Calculated properties

rhombohedral Ti₂AsTe₂ (R3̄m) by r2SCAN+rVV10 → elongation of the equilibrium crystal habit 1, flatness of the equilibrium crystal habit 3.68, Wulff area fraction of the main facet family 64 %, average surface energy γ_avg of the Wulff particle 0.39 J/m2, formation energy at a particle size of 5 nm -0.836 eV per atom, particle sphericity from the Wulff construction 0.69
orthorhombic TlSr₂La₂Ni₂O₉ (Fmm2) by DFT-r2SCAN → elongation of the equilibrium crystal habit 1, flatness of the equilibrium crystal habit 1.03, average surface energy γ_avg of the Wulff particle 1.10 J/m2, formation energy at a particle size of 5 nm -2.290 eV per atom, particle sphericity from the Wulff construction 0.95
LiY3Ga2 (P-3m1) by DFT-r2SCAN → elongation of the equilibrium crystal habit 1, flatness of the equilibrium crystal habit 1.034, Wulff area fraction of the main facet family 17 %, average surface energy γ_avg of the Wulff particle 1.12 J/m2, formation energy at a particle size of 5 nm -0.288 eV per atom, particle sphericity from the Wulff construction 0.97
monoclinic Zr₄C₃ (C2/m) by DFT-r2SCAN → elongation of the equilibrium crystal habit 1.16, flatness of the equilibrium crystal habit 1.41, Wulff area fraction of the main facet family 31 %, average surface energy γ_avg of the Wulff particle 1.90 J/m2, formation energy at a particle size of 5 nm -0.574 eV per atom, particle sphericity from the Wulff construction 0.88
tetragonal BaNb₇O₉ (P4/mmm) by DFT-r2SCAN → elongation of the equilibrium crystal habit 1, flatness of the equilibrium crystal habit 1.358, Wulff area fraction of the main facet family 52 %, average surface energy γ_avg of the Wulff particle 1.38 J/m2, formation energy at a particle size of 5 nm -2.354 eV per atom
tetragonal Sc₄In₂O (I4/mmm) by DFT-r2SCAN → elongation of the equilibrium crystal habit 1, flatness of the equilibrium crystal habit 1.53, Wulff area fraction of the main facet family 37 %, average surface energy γ_avg of the Wulff particle 1.12 J/m2, formation energy at a particle size of 5 nm -1.066 eV per atom, particle sphericity from the Wulff construction 0.90
tetragonal CuMg₂GaTe₄ (I4̄2m) by r2SCAN+rVV10 → elongation of the equilibrium crystal habit 1.06, flatness of the equilibrium crystal habit 1, Wulff area fraction of the main facet family 58 %, average surface energy γ_avg of the Wulff particle 0.47 J/m2, formation energy at a particle size of 5 nm -0.517 eV per atom, particle sphericity from the Wulff construction 0.92
perovskite YScO₃ by DFT-r2SCAN → elongation of the equilibrium crystal habit 1.04, flatness of the equilibrium crystal habit 1.04, Wulff area fraction of the main facet family 63 %, average surface energy γ_avg of the Wulff particle 1.40 J/m2, formation energy at a particle size of 5 nm -3.714 eV per atom, particle sphericity from the Wulff construction 0.928
scheelite GdAsO₄ by DFT-r2SCAN → elongation of the equilibrium crystal habit 1, flatness of the equilibrium crystal habit 1.29, Wulff area fraction of the main facet family 38 %, average surface energy γ_avg of the Wulff particle 1.12 J/m2, formation energy at a particle size of 5 nm -2.459 eV per atom, particle sphericity from the Wulff construction 0.924
orthorhombic BaZn₅ (Cmcm) by r2SCAN+rVV10 → elongation of the equilibrium crystal habit 1.06, flatness of the equilibrium crystal habit 1.02, Wulff area fraction of the main facet family 30 %, average surface energy γ_avg of the Wulff particle 1.04 J/m2, formation energy at a particle size of 5 nm -0.102 eV per atom, particle sphericity from the Wulff construction 0.95
orthorhombic Sc₇Rh₂Te₂ (Imm2) by DFT-r2SCAN → elongation of the equilibrium crystal habit 1.41, flatness of the equilibrium crystal habit 1.023, Wulff area fraction of the main facet family 41 %, average surface energy γ_avg of the Wulff particle 0.96 J/m2, formation energy at a particle size of 5 nm -0.732 eV per atom, particle sphericity from the Wulff construction 0.92
orthorhombic Ti₃CrAl₂ (Cmmm) by DFT-r2SCAN → elongation of the equilibrium crystal habit 1.01, flatness of the equilibrium crystal habit 1.07, Wulff area fraction of the main facet family 17 %, average surface energy γ_avg of the Wulff particle 2.224 J/m2, formation energy at a particle size of 5 nm -0.023 eV per atom, particle sphericity from the Wulff construction 0.96
monoclinic ordered Bi₂Te₂.₅S₀.₅ (Cm) by r2SCAN+rVV10 → elongation of the equilibrium crystal habit 1.02
orthorhombic Zr₃GeN (Cmcm) by DFT-r2SCAN → elongation of the equilibrium crystal habit 1.18, flatness of the equilibrium crystal habit 1.03, Wulff area fraction of the main facet family 45.6 %, average surface energy γ_avg of the Wulff particle 1.87 J/m2, formation energy at a particle size of 5 nm -1.047 eV per atom, particle sphericity from the Wulff construction 0.92
trigonal LiSmCu₂P₂ (P3̄m1) by DFT-r2SCAN → elongation of the equilibrium crystal habit 1, flatness of the equilibrium crystal habit 1.52, Wulff area fraction of the main facet family 48 %, average surface energy γ_avg of the Wulff particle 0.81 J/m2, formation energy at a particle size of 5 nm -0.805 eV per atom, particle sphericity from the Wulff construction 0.85
rhombohedral La₃BiO₆ (R3̄) by DFT-r2SCAN → elongation of the equilibrium crystal habit 1, flatness of the equilibrium crystal habit 1.14, average surface energy γ_avg of the Wulff particle 0.73 J/m2, formation energy at a particle size of 5 nm -2.948 eV per atom, particle sphericity from the Wulff construction 0.94